Simulation summary

Q: What does DFT-r2SCAN give for bismuth incorporated on the tungsten sublattice (Bi_W) (site 5 of 6) in Ta3W12Mo [No. 12] (1 in every 36 substituted)?
A: The unit-cell parameter a is 7.828 Å, the lattice parameter b is 4.521 Å, the c-axis lattice parameter is 15.01 Å, the average distance from the dopant site to its 8 nearest neighbors is 2.857 Å and the change in average atomic volume is 0.971 %.

Q: What does DFT-PBEsol give for Lu substituting for Sr in SrCeI4 [C2/c] (1 in 4)?
A: The unit-cell parameter a is 9.954 Å, the lattice parameter b is 14.77 Å, the c-axis lattice parameter is 7.400 Å, the average distance from the dopant site to its 8 nearest neighbors is 3.307 Å and the change in average atomic volume is -1.238 %.

Q: What does DFT-HSE06 give for Hf3ZrBi2As2 [P3m1]?
A: The average DOS within approximately ±0.2 eV of the Fermi level is 0.201 states/eV per atom.

Q: What does mBJ give for lead incorporated on the germanium sublattice (Pb_Ge) in GeSi4C4Sn [No. 82] (1 in every 4 substituted)?
A: The calculated largest eigenvalue gap in the neighborhood of the Fermi level is 1.271 eV and the calculated gap between the highest occupied and lowest unoccupied levels is 1.271 eV.

Task: estimate the DFT-r2SCAN result for a neutral iron-on-zinc antisite (Fe_Zn) in Ta4FeZn [No. 124] (24-atom cell, μi = μi(pure element)).
Answer: E_f 0.49 eV

Task: estimate the DFT-r2SCAN result for P substituting for Bi in Pd5ZnBi [P4/mmm] (1 in 4).
Answer: unit-cell parameter a 4.007 Å, c-axis lattice parameter 7.222 Å, average distance from the dopant site to its 8 nearest neighbors 2.515 Å and change in average atomic volume -2.854 %

Task: estimate the WC result for a (100)-oriented vanadium digermanide surface [No. 139] (8.1 Å thin film) (remark: doubtful: it includes the strain energy of another functional's geometry).
Answer: surface formation energy 1.95 J m-2

Q: What does HISS give for indium incorporated on the aluminum sublattice (In_Al) in LaAg3Al2 [No. 191] (1 in every 12 substituted)?
A: The average DOS within approximately ±0.4 eV of the Fermi level is 0.438 states/eV per atom.

Task: estimate the DFT-PBEsol result for a (100)-oriented BaCoAuP surface [No. 129] (3.8 Å thin film).
Answer: net magnetization 0.00 μB per atom

Task: estimate the DFT-r2SCAN result for Ga2Sn2Bi [I4/mmm].
Answer: unit-cell parameter a 3.922 Å, c-axis lattice parameter 16.32 Å, ρ_calc 7.749 g/cm^3, average distance from each atom to its closest neighbor 2.958 Å and minimum distance between any two atoms 2.773 Å

Task: estimate the rVV10 result for an atomically thin sheet of Cu2MoSe4 [No. 121] (1 ML).
Answer: cleavage energy Ecl 0.41 J m-2

Task: estimate the r²SCAN+D3(BJ) result for a (11-20)-oriented Mg2PbS3 surface [No. 164] (7.6 Å thin film).
Answer: calculated minimum direct energy gap 2.062 eV

Task: estimate the DFT-r2SCAN result for full-Heusler ScPd2Pb.
Answer: formation energy -0.70 eV atom⁻¹

Q: What does DFT-HSE06 give for the (100) surface of BaMnP [P4/nmm] (3.8 Å film)?
A: The calculated VBM–CBM gap is 0.00 eV.

Q: What does GFN1-xTB (tight binding) give for antimony incorporated on the selenium sublattice (Sb_Se) (site 6 of 6) in TiMo2Se6 [No. 156] (1 in every 24 substituted) (remark: doubtful: it relaxed to a cell whose proportions differ from the given one's by over 8%)?
A: The average DOS within approximately ±0.4 eV of the Fermi level is 0.610 states/eV per atom.

Q: What does DFT-PBEsol give for palladium incorporated on the platinum sublattice (Pd_Pt) (site 1 of 3) in Ta4Pt5Zn [No. 123] (20% Pd doping)?
A: The average DOS within approximately ±0.4 eV of the Fermi level is 0.534 states/eV per atom.

Q: What does DFT-r2SCAN give for a (10-10)-oriented Sc2Co3Ga surface [No. 194] (4.3 Å thin film)?
A: The electron work function is 3.39 eV.

Q: What does rev-vdW-DF2 give for a (0001) film of TiZn3 (about 8 Å thick)?
A: The calculated VBM–CBM gap is 0.00 eV.

Task: estimate the DFT-PBEsol result for Ti substituting for Cr (site 2 of 2) in MgCr4S8 [R-3m] (1 in 8).
Answer: average DOS within approximately ±0.4 eV of the Fermi level 0.457 states/eV per atom, spin polarization near EF 81.30 %, net magnetic moment of the simulation cell (spin only) 17.98 μ_B and max. atomic spin moment ms 2.559 μ_B

Q: What does DFT-PBEsol give for Cd substituting for Al in Ta2AlC MAX phase [P63/mmc] (1 in 8)?
A: The substitution energy E_sub is 0.99 eV.

Q: What does DFT (LDA) give for a (001)-oriented HgP2 surface [No. 96] (14.7 Å thin film) (remark: doubtful: it includes the strain energy of another functional's geometry)?
A: The surface formation energy is 0.56 J m-2.

Task: estimate the BEEF-vdW result for Ti2NbRu6Al3 [No. 164].
Answer: average DOS within approximately ±0.4 eV of the Fermi level 0.722 states/eV per atom

Task: estimate the rev-vdW-DF2 result for a (100)-oriented Sr2InSn surface [No. 11] (12.5 Å thin film) (remark: doubtful: it includes the strain energy of another functional's geometry).
Answer: surface formation energy 0.75 J m-2

Q: What does MACE-MPA-0 (machine-learned potential) give for Ca3CuN2S [P4/mmm]?
A: The cell volume per atom is 17.9 Å³/atom.

Task: estimate the DFT-r2SCAN result for a (110)-oriented TaPd surface [No. 123] (9.8 Å thin film).
Answer: surface formation energy 2.51 J m-2

Task: estimate the DFT-r2SCAN result for In6N2P3Sb [No. 6].
Answer: unit-cell parameter a 5.674 Å, lattice parameter b 3.993 Å and c-axis lattice parameter 12.26 Å

Task: estimate the DFT-PBEsol result for a (100)-oriented Cs3AgF4 surface [No. 71] (8.1 Å thin film).
Answer: calculated VBM–CBM gap 1.86 eV

Task: estimate the DFT-HSE06 result for a (101)-oriented HfPdZn4 surface [No. 123] (11.5 Å thin film).
Answer: average DOS within approximately ±0.2 eV of the Fermi level 0.424 states/eV per atom

Task: estimate the HSE06+D3(BJ) result for an atomically thin sheet of VPtS2Se2 [No. 12] (2-layer).
Answer: calculated VBM–CBM gap 0.00 eV

Q: What does SCAN+rVV10 give for Pd2NiAu [No. 166]?
A: The net magnetization is 0.41 μB per atom.

Q: What does r²SCAN+rVV10+SOC give for a (001)-oriented ZrTaN3 surface [No. 62] (12.0 Å thin film)?
A: The electron affinity is 4.62 eV.

Q: What does HSE06+BSE give for Ge2SnF8 [No. 12]?
A: The binding energy of the lowest zero-momentum exciton is 1.294 eV, the spectral position of the lowest-energy bright exciton is 3.686 eV and the refractive index at λ = 589 nm from the Bethe–Salpeter equation is 1.869.